At the r2SCAN+rVV10 level, the reaction Si-O + H2S → Si-SH + H-O of one molecule with one Si-O bond in amorphous organosilica (SiCOH) with a quarter of its siloxane linkages replaced by Si-CH₂-Si (represented by Si₃₂C₁₆O₄₈H₃₂) (at one 1.62 Å bond picked as typical, with the attacked Si bonded to 3 O and 1 C, and the leaving O to 2 Si at an angle of 133° to the bond, at the transition state) (remark: the glass is a bond-switching model; the attacked bond doesn't fully break) shows an imaginary wavenumber with the rest of the glass held still of 180 cm-1, a distance from the attacked Si to the leaving O of 1.91 Å, a distance from the attacked Si to the molecule's S of 2.48 Å, a distance from the molecule's S to the transferred H of 2.42 Å and a distance from the leaving O to the transferred H of 0.98 Å.

According to r2SCAN+rVV10, the reaction Zn-O + H2O → Zn-OH + H-O of one molecule with one Zn-O bond in non-crystalline ZnSnO₃ (at one 2.01 Å bond picked for a low transition state, with the attacked Zn bonded to 4 O, and the leaving O to 2 Sn and 1 Zn at angles of 98° and 132° to the bond, at the transition state) (remark: a learned potential made the glass; other bonds change too) has an imaginary wavenumber with the rest of the glass held still of 407 cm-1, a distance from the attacked Zn to the leaving O of 3.40 Å, a distance from the attacked Zn to the molecule's O of 1.99 Å, a distance from the molecule's O to the transferred H of 2.20 Å and a distance from the leaving O to the transferred H of 0.97 Å.

According to r2SCAN+rVV10, the reaction Si-H + H2 → Si-H + H2 of one molecule with one Si-H bond in a-SiCN:H with 21 at.% H (modeled as Si₄₆N₃₂C₂₆H₂₈) (at one 1.47 Å bond picked for a low transition state, with the attacked Si bonded to 1 H, 2 N and 1 C, and the leaving H to 1 Si, at the transition state) (remark: the glass is a bond-switching model; the highest of 2 saddles; the H passes by way of another atom) has an imaginary wavenumber with the rest of the glass held still of 1045 cm-1, a distance from the attacked Si to the leaving H of 1.92 Å, a distance from the attacked Si to the molecule's attacking H of 1.49 Å, a distance from the molecule's attacking H to the transferred H of 1.80 Å and a distance from the leaving H to the transferred H of 1.01 Å.

At the r2SCAN+rVV10 level, the reaction Ge-Se + H2O → Ge-OH + H-Se of one molecule with one Ge-Se bond in non-crystalline GeSe (at one 2.4 Å bond picked for a low product, with the attacked Ge bonded to 4 Se, and the leaving Se to 2 Ge at an angle of 94° to the bond, at the transition state) (remark: a learned potential made the glass; a higher saddle may lie on the way) shows an imaginary wavenumber with the rest of the glass held still of 79 cm-1, a distance from the attacked Ge to the leaving Se of 3.23 Å, a distance from the attacked Ge to the molecule's O of 2.03 Å, a distance from the molecule's O to the transferred H of 1.03 Å and a distance from the leaving Se to the transferred H of 2.08 Å.

At the r2SCAN+rVV10 level, the reaction Ge-O + CH3OH → Ge-OCH3 + H-O of one molecule with one Ge-O bond in non-crystalline GeO₂ (at one 1.76 Å bond picked as typical, with the attacked Ge bonded to 4 O, and the leaving O to 2 Ge at an angle of 116° to the bond, at the transition state) (remark: a learned potential made the glass; the highest of 2 saddles; a higher saddle may lie on the way) shows an imaginary wavenumber with the rest of the glass held still of 1077 cm-1, a distance from the attacked Ge to the leaving O of 1.98 Å, a distance from the attacked Ge to the molecule's O of 1.90 Å, a distance from the molecule's O to the transferred H of 1.20 Å and a distance from the leaving O to the transferred H of 1.26 Å.

At the r2SCAN+rVV10 level, the reaction La-O + CH3OH → La-OCH3 + H-O of one molecule with one La-O bond in non-crystalline La₂Si₂O₇ (at one 2.64 Å bond picked as typical, with the attacked La bonded to 8 O, and the leaving O to 1 Si and 3 La at angles of 94°, 98° and 113° to the bond, at the transition state) (remark: a learned potential made the glass; other bonds change too) shows an imaginary wavenumber with the rest of the glass held still of 482 cm-1, a distance from the attacked La to the leaving O of 3.06 Å, a distance from the attacked La to the molecule's O of 2.59 Å, a distance from the molecule's O to the transferred H of 2.13 Å and a distance from the leaving O to the transferred H of 0.97 Å.

At the r2SCAN+rVV10 level, the reaction Se-Se + HF → Se-F + H-Se of one molecule with one Se-Se bond in non-crystalline As₂Se₃ (at one 2.37 Å bond picked as typical, with the attacked Se bonded to 1 Se and 1 As, and the leaving Se to 1 Se and 1 As at an angle of 90° to the bond, at the transition state) (remark: a learned potential made the glass; other bonds change too) shows an imaginary wavenumber with the rest of the glass held still of 300 cm-1, a distance from the attacked Se to the leaving Se of 3.71 Å, a distance from the attacked Se to the molecule's F of 2.10 Å, a distance from the molecule's F to the transferred H of 1.39 Å and a distance from the leaving Se to the transferred H of 1.58 Å.

According to r2SCAN+rVV10, the reaction Al-O + H2 → Al-H + H-O of one molecule with one Al-O bond in amorphous Al3O3N (at one 1.74 Å bond picked for a low transition state, with the attacked Al bonded to 3 O and 1 N, and the leaving O to 3 Al at angles of 117° and 126° to the bond, at the transition state) (remark: a learned potential made the glass; the attacked bond doesn't fully break) has an imaginary wavenumber with the rest of the glass held still of 595 cm-1, a distance from the attacked Al to the leaving O of 1.81 Å, a distance from the attacked Al to the molecule's attacking H of 2.09 Å, a distance from the molecule's attacking H to the transferred H of 1.08 Å and a distance from the leaving O to the transferred H of 1.15 Å.

At the r2SCAN+rVV10 level, the reaction Si-O + H2 → Si-H + H-O of one molecule with one Si-O bond in amorphous Al2SiO5 (at one 1.57 Å bond picked for a low transition state, with the attacked Si bonded to 4 O, and the leaving O to 1 Si and 1 Al at an angle of 121° to the bond, at the transition state) (remark: a learned potential made the glass; other bonds change too; the attacked bond doesn't fully break) shows an imaginary wavenumber with the rest of the glass held still of 588 cm-1, a distance from the attacked Si to the leaving O of 1.68 Å, a distance from the attacked Si to the molecule's attacking H of 2.16 Å, a distance from the molecule's attacking H to the transferred H of 1.25 Å and a distance from the leaving O to the transferred H of 1.08 Å.

According to r2SCAN+rVV10, the reaction Hf-O + H2S → Hf-SH + H-O of one molecule with one Hf-O bond in non-crystalline HfO₂ (at one 2.12 Å bond picked for a low transition state, with the attacked Hf bonded to 7 O, and the leaving O to 3 Hf at angles of 103° and 141° to the bond, at the transition state) (remark: a learned potential made the glass; other bonds change too; the attacked bond doesn't fully break; a higher saddle may lie on the way) has an imaginary wavenumber with the rest of the glass held still of 342 cm-1, a distance from the attacked Hf to the leaving O of 2.30 Å, a distance from the attacked Hf to the molecule's S of 2.82 Å, a distance from the molecule's S to the transferred H of 1.58 Å and a distance from the leaving O to the transferred H of 1.25 Å.

At the r2SCAN+rVV10 level, the reaction Si-CH3 + H2S → Si-SH + CH4 of one molecule with one Si-CH3 bond in organosilicate glass (SiCOH) with one methyl group to three Si (modelled as Si30C10O55H30) (at one 1.84 Å bond picked for a low transition state, with the attacked Si bonded to 3 O and 1 C, and the leaving C to 3 H and 1 Si at angles of 111°, 111° and 111° to the bond, at the transition state) (remark: the glass is a bond-switching model) shows an imaginary wavenumber with the rest of the glass held still of 617 cm-1, a distance from the attacked Si to the leaving C of 2.18 Å, a distance from the attacked Si to the molecule's S of 2.64 Å, a distance from the molecule's S to the transferred H of 1.85 Å and a distance from the leaving C to the transferred H of 1.27 Å.

According to r2SCAN+rVV10, the reaction Si-CH3 + H2S → Si-SH + CH4 of one molecule with one Si-CH3 bond in organosilicate glass (SiCOH) in porous form (methyl:Si = 2:3, cell formula Si₂₇C₁₈O₄₅H₅₄) (at one 1.84 Å bond picked as typical, with the attacked Si bonded to O at 1.62, O at 1.62, O at 1.64 and C at 1.84 Å, and the leaving C to H at 1.09, H at 1.09, H at 1.09 and Si at 1.84 Å at angles of 111°, 111° and 111° to the bond, at the transition state) (remark: the glass is a bond-switching model) has an imaginary wavenumber with the rest of the glass held still of 752 cm-1, a distance from the attacked Si to the leaving C of 2.18 Å, a distance from the attacked Si to the molecule's S of 2.56 Å, a distance from the molecule's S to the transferred H of 1.80 Å and a distance from the leaving C to the transferred H of 1.29 Å.

At the r2SCAN+rVV10 level, the reaction Se-Se + CH3OH → Se-OCH3 + H-Se of one molecule with one Se-Se bond in non-crystalline GeSe₂ (at one 2.35 Å bond picked as typical, with the attacked Se bonded to 1 Se and 1 Ge, and the leaving Se to 1 Se and 1 Ge at an angle of 100° to the bond, at the transition state) (remark: a learned potential made the glass; the highest of 2 saddles) shows an imaginary wavenumber with the rest of the glass held still of 422 cm-1, a distance from the attacked Se to the leaving Se of 2.41 Å, a distance from the attacked Se to the molecule's O of 2.12 Å, a distance from the molecule's O to the transferred H of 1.91 Å and a distance from the leaving Se to the transferred H of 1.51 Å.